Simulation summary

## monoclinic Sn4H8N2S2 (No. 15)
M06-SX results
theoretical band gap: 2.81 eV

## Ca6MoWO12 (R-3), +2% uniaxial strain along [11-20]
HSE results
theoretical band gap: 4.13 eV

## cubic Ba2LaNbO6 (No. 225)
r²SCAN results
theoretical band gap: 3.57 eV

## tetragonal WZnGa2 (No. 119)
LDA results
theoretical band gap: 0.00 eV

## orthorhombic chromium ditelluride (No. 58), +1% equibiaxial strain in (001)
PBEsol+DMFT results
remark: not the ground state
theoretical band gap: 0.00 eV

## orthorhombic tin carbide (No. 44)
rev-vdW-DF2 results
theoretical band gap: 0.00 eV

## scheelite strontium tungstate (No. 88), uniaxial strain ∥ [110]: +1.5%
DD-RSH-CAM results
theoretical band gap: 7.76 eV

## monoclinic ZrPtSe3Te (No. 8), pressure: 1.5 GPa
HSE06+D3(BJ) results
theoretical band gap: 0.00 eV